DFT results

## Li2MnBr4 (lithium manganese bromide) (Cmmm)
r2SCAN+U results
distance to the next valence band of its spin: 0.03 eV

## Sr2PbPuO6 (strontium lead plutonium oxide) (P21/c)
r2SCAN results
distance to the next valence band of its spin: 0.00 eV

## Ra2VCl6 (radium vanadium chloride) (P21/c)
r2SCAN+U+rVV10 results
distance to the next valence band of its spin: 0.03 eV

## Rb2MgNp2S6 (rubidium magnesium neptunium sulfide) (C2/m)
r2SCAN+rVV10 results
distance to the next valence band of its spin: 0.00 eV

## Li2CrO2 (lithium chromium oxide) (Immm)
r2SCAN+U results
distance to the next valence band of its spin: 0.11 eV

## Na5NiO2S (P4/mmm)
r2SCAN results
distance to the next valence band of its spin: 0.31 eV

## HfWO4 (hafnium tungsten oxide) (Cmmm)
r2SCAN+U results
distance to the next valence band of its spin: 1.07 eV

## U2O2Cl4F (Cmmm)
r2SCAN+U results
distance to the next valence band of its spin: 0.92 eV

## Ca2Ru2O7 (calcium ruthenium oxide) (Ima2)
r2SCAN results
distance to the next valence band of its spin: 0.00 eV

## MgCoSi2O6 (C2/c)
r2SCAN+U results
distance to the next valence band of its spin: 0.15 eV

## Ra2LaRuO6 (Fm-3m)
r2SCAN results
distance to the next valence band of its spin: 0.23 eV

## β-Cu2P2O7
r2SCAN results
distance to the next valence band of its spin: 0.15 eV

## Na3MnCr3O8 (sodium manganese chromium oxide) (R-3m)
r2SCAN+U results
distance to the next valence band of its spin: 0.05 eV

## CH6MnN10 (P21/c)
r2SCAN+rVV10 results
distance to the next valence band of its spin: 0.00 eV

## Li7IrO6 (R3)
r2SCAN results
distance to the next valence band of its spin: 0.26 eV

## CaRhRuO6 (P-31c)
r2SCAN results
distance to the next valence band of its spin: 0.07 eV

## Fe2PdO5 (C2/c)
r2SCAN+U results
distance to the next valence band of its spin: 0.00 eV

## Cm2Cl3 (C2/m)
r2SCAN+rVV10 results
distance to the next valence band of its spin: 0.23 eV

## Tl3NpF8 (thallium neptunium fluoride) (Pm-3m)
r2SCAN results
distance to the next valence band of its spin: 0.00 eV

## double perovskite La2CoRuO6
r2SCAN+U results
distance to the next valence band of its spin: 0.50 eV

## Li2CuRuF8 (lithium copper ruthenium fluoride) (Cmmm)
r2SCAN results
distance to the next valence band of its spin: 0.06 eV

## Y2NpN4 (Pbam)
r2SCAN results
distance to the next valence band of its spin: 0.00 eV

## MgNiGa4O8 (magnesium nickel gallium oxide) (R3m)
r2SCAN+U results
distance to the next valence band of its spin: 0.00 eV

## C26H28CoN4O12 (P-1)
r2SCAN+rVV10 results
distance to the next valence band of its spin: 0.05 eV
distance to the valence top of the other spin: 0.36 eV

## BaFe2Nb4O14 (P-1)
r2SCAN+U results
distance to the next valence band of its spin: 0.01 eV

## Na2Li3CoO4 (sodium lithium cobalt oxide) (Pnnm)
r2SCAN+U results
distance to the next valence band of its spin: 0.00 eV

## Ba2Mn2O5 (barium manganese oxide) (Pbam)
r2SCAN+U results
distance to the next valence band of its spin: 0.00 eV

## Sr2PtSbO6 (C2/m)
r2SCAN results
distance to the next valence band of its spin: 0.00 eV

## Ba2YNpO6 (barium yttrium neptunium oxide) (C2/m)
r2SCAN results
distance to the next valence band of its spin: 0.55 eV

## PbAc2NiO6 (C2/m)
r2SCAN+U results
distance to the next valence band of its spin: 0.28 eV

## Li4FeNbTe2O12 (P1)
r2SCAN+U results
distance to the next valence band of its spin: 0.02 eV

## Gd3UO7 (gadolinium uranium oxide) (P-1)
r2SCAN+U results
distance to the next valence band of its spin: 0.33 eV
distance to the valence top of the other spin: 1.17 eV